Calculated properties

Formula & Space group & Theory & Remark & Result \\
\hline
cubic Mg4Hf4Cu3AgCd4 & P-43m & PET-MAD-S 1.6 (machine-learned potential) & - & shear modulus (VRH average) 38.68 GPa; VRH-averaged elastic modulus E 102.4 GPa; c11 124.9 GPa; c12 83.05 GPa; c44 58.29 GPa; Poisson's ratio νH in the Hill approximation 0.324 \\
monoclinic rubidium gold hafnium telluride (Rb2Au2HfTe4) & C2/m & PET-OMat-S (machine-learned potential) & - & shear modulus (VRH average) 11.89 GPa; VRH-averaged elastic modulus E 30.84 GPa; Poisson's ratio νH in the Hill approximation 0.297; longitudinal sound speed in the polycrystalline material 2.401 km/s; polycrystalline shear wave velocity 1.290 km/s; Debye temperature ΘD from the average sound velocity 134.5 K \\
rhombohedral lithium scandium lead oxide (LiScPb2O6) & R3 & DFT (PBEsol) & - & shear modulus (VRH average) 51.88 GPa; VRH-averaged elastic modulus E 133.3 GPa; c11 186.5 GPa; c12 83.25 GPa; c13 62.48 GPa \\
tetragonal Mn-Ta compound Mn3Ta5 & P4/mmm & MACE-MPA-0 (machine-learned potential) & - & shear modulus (VRH average) 98.49 GPa; VRH-averaged elastic modulus E 262.3 GPa; c11 420.7 GPa; c12 210.7 GPa; c13 174.2 GPa; c33 384.5 GPa \\
monoclinic Ag-Cu-Sn compound AgCu2Sn4 & C2/m & PET-OMat-S (machine-learned potential) & - & shear modulus (VRH average) 10.04 GPa; VRH-averaged elastic modulus E 28.47 GPa; Poisson's ratio νH in the Hill approximation 0.418; longitudinal sound speed in the polycrystalline material 3.024 km/s; polycrystalline shear wave velocity 1.136 km/s; Debye temperature ΘD from the average sound velocity 137.7 K \\
rhombohedral CdHgSSe & R3m & PET-OMat-S (machine-learned potential) & - & shear modulus (VRH average) 15.69 GPa; VRH-averaged elastic modulus E 42.29 GPa; c11 72.02 GPa; c12 34.98 GPa; c13 31.43 GPa; c33 77.64 GPa \\
triclinic vanadium selenide (V9Se8) & P1 & PET-OMAD-S (machine-learned potential) & - & shear modulus (VRH average) 58.16 GPa; VRH-averaged elastic modulus E 146.0 GPa; Poisson's ratio νH in the Hill approximation 0.255; longitudinal sound speed in the polycrystalline material 5.179 km/s; polycrystalline shear wave velocity 2.970 km/s; Debye temperature ΘD from the average sound velocity 388.6 K \\
tetragonal nickel indium gallium nitride (Ni6InGaN) & P4_2/mmc & PET-OMat-S (machine-learned potential) & - & shear modulus (VRH average) 51.64 GPa; VRH-averaged elastic modulus E 140.8 GPa; maximum zone-centre vibrational frequency of the computational cell 580.1 cm-1; energy per atom referenced to the F-43m atomic arrangement -11.78 meV atom⁻¹; Poisson's ratio νH in the Hill approximation 0.363; longitudinal sound speed in the polycrystalline material 5.229 km/s \\
monoclinic MgZn3S3Se & Cm & PET-OMAD-S+D3(BJ) (machine-learned potential) & - & shear modulus (VRH average) 26.05 GPa; VRH-averaged elastic modulus E 69.66 GPa; Poisson's ratio νH in the Hill approximation 0.337; longitudinal sound speed in the polycrystalline material 5.103 km/s; polycrystalline shear wave velocity 2.531 km/s; Debye temperature ΘD from the average sound velocity 310.6 K \\
orthorhombic Fe-Cu-Pt compound Fe4Cu3Pt2 & Imm2 & EAM (force field) & doubtful: it relaxed to a cell whose proportions differ from the given one's by over 8% & shear modulus (VRH average) 42.66 GPa; VRH-averaged elastic modulus E 117.1 GPa; Poisson's ratio νH in the Hill approximation 0.372; longitudinal sound speed in the polycrystalline material 4.090 km/s; polycrystalline shear wave velocity 1.847 km/s; Debye temperature ΘD from the average sound velocity 271.9 K \\
orthorhombic Pt-Ni-Cu-Al compound Pt2Ni3CuAl6 & Amm2 & PET-OMat-S (machine-learned potential) & - & shear modulus (VRH average) 44.46 GPa; VRH-averaged elastic modulus E 121.8 GPa; Poisson's ratio νH in the Hill approximation 0.370; longitudinal sound speed in the polycrystalline material 5.078 km/s; polycrystalline shear wave velocity 2.309 km/s; Debye temperature ΘD from the average sound velocity 328.4 K \\
monoclinic Rh-Ni compound Rh2Ni & C2/m & SevenNet-0 (machine-learned potential) & - & shear modulus (VRH average) 74.63 GPa; VRH-averaged elastic modulus E 204.5 GPa; Poisson's ratio νH in the Hill approximation 0.370; longitudinal sound speed in the polycrystalline material 5.734 km/s; polycrystalline shear wave velocity 2.604 km/s; Debye temperature ΘD from the average sound velocity 368.9 K \\
tetragonal Pd-Ni-Sn compound Pd12NiSn3 & P4/mmm & MACE-MPA-0 (machine-learned potential) & - & shear modulus (VRH average) 52.73 GPa; VRH-averaged elastic modulus E 141.2 GPa; c11 196.4 GPa; c12 117.3 GPa; c13 125.4 GPa; c33 185.9 GPa \\
orthorhombic Hf2Br5Cl & Amm2 & r²SCAN+D3(BJ) & - & shear modulus (VRH average) 9.16 GPa; VRH-averaged elastic modulus E 22.66 GPa; Poisson's ratio νH in the Hill approximation 0.237 \\
tetragonal tin(IV) sulfide & P4_2/nmc & rVV10 & - & shear modulus (VRH average) 14.05 GPa; VRH-averaged elastic modulus E 36.65 GPa; c11 93.64 GPa; c12 8.06 GPa; c13 21.11 GPa \\
orthorhombic ruthenium palladium platinum silicide (RuPd3Pt2Si3) & Amm2 & PET-OMat-S (machine-learned potential) & - & shear modulus (VRH average) 50.84 GPa; VRH-averaged elastic modulus E 139.8 GPa; Poisson's ratio νH in the Hill approximation 0.375; longitudinal sound speed in the polycrystalline material 4.734 km/s; polycrystalline shear wave velocity 2.120 km/s; Debye temperature ΘD from the average sound velocity 291.3 K \\
LiSnH & P21/m & DFT (PBEsol) & - & shear modulus (VRH average) 19.74 GPa; VRH-averaged elastic modulus E 47.21 GPa; Poisson's ratio νH in the Hill approximation 0.196; longitudinal sound speed in the polycrystalline material 3.469 km/s; polycrystalline shear wave velocity 2.134 km/s; Debye temperature ΘD from the average sound velocity 277.2 K \\
rhombohedral magnesium lead sulfide (MgPb3S4) & R-3m & DFT (PBEsol) & - & shear modulus (VRH average) 31.85 GPa; VRH-averaged elastic modulus E 81.92 GPa; c11 97.94 GPa; c12 41.44 GPa; c13 49.26 GPa \\
cubic Cr-Ga compound CrGa12 & Im-3 & SevenNet-l3i5 (machine-learned potential) & - & shear modulus (VRH average) 9.50 GPa; VRH-averaged elastic modulus E 27.00 GPa; c11 65.55 GPa; c12 52.82 GPa; c44 12.42 GPa; Poisson's ratio νH in the Hill approximation 0.421 \\
orthorhombic Sc5AsSe4 & Immm & MACE-MPA-0 (machine-learned potential) & - & shear modulus (VRH average) 43.88 GPa; VRH-averaged elastic modulus E 109.3 GPa; Poisson's ratio νH in the Hill approximation 0.246; longitudinal sound speed in the polycrystalline material 5.101 km/s; polycrystalline shear wave velocity 2.961 km/s; Debye temperature ΘD from the average sound velocity 357.9 K \\
NaNbS2 & P-6m2 & vdW-DF-C09 & - & shear modulus (VRH average) 49.24 GPa; VRH-averaged elastic modulus E 123.8 GPa; c11 171.3 GPa; c12 53.32 GPa; c13 39.49 GPa \\
Cs4SrCaMg2Bi4 & P1 & SevenNet-0 (machine-learned potential) & doubtful: it relaxed to a cell whose proportions differ from the given one's by over 8% & shear modulus (VRH average) 7.59 GPa; VRH-averaged elastic modulus E 19.42 GPa; maximum zone-centre vibrational frequency of the computational cell 182.1 cm-1; energy per atom referenced to the I-42m atomic arrangement -4.221 meV atom⁻¹; Poisson's ratio νH in the Hill approximation 0.280; longitudinal sound speed in the polycrystalline material 2.272 km/s \\
orthorhombic manganese iron boride (MnFe3B4) & Pmm2 & r2SCAN meta-GGA & doubtful & shear modulus (VRH average) 181.4 GPa; VRH-averaged elastic modulus E 435.3 GPa; orbital magnetic moment of the most magnetic element 0.015 μB; Poisson's ratio νH in the Hill approximation 0.200; longitudinal sound speed in the polycrystalline material 8.472 km/s; polycrystalline shear wave velocity 5.189 km/s \\
monoclinic MgCd5Se3Te3 & Pm & SevenNet-0 (machine-learned potential) & - & shear modulus (VRH average) 11.01 GPa; VRH-averaged elastic modulus E 30.05 GPa; Poisson's ratio νH in the Hill approximation 0.365; longitudinal sound speed in the polycrystalline material 3.179 km/s; polycrystalline shear wave velocity 1.464 km/s; Debye temperature ΘD from the average sound velocity 153.9 K \\